Calculated properties

DFT-r2SCAN run on Zr3CuZn8 (R3m) finished: plasma energy ħω_p = 2.19 eV, root-mean-square Fermi velocity = 2.88 ×10⁵ m/s, ρλ = 31.1 ×10⁻¹⁶ Ω m², ħω_p,min = 1.71 eV, max. plasma freq. = 2.40 eV, figure of merit ρλ along the optimal transport axis = 26.3 ×10⁻¹⁶ Ω m²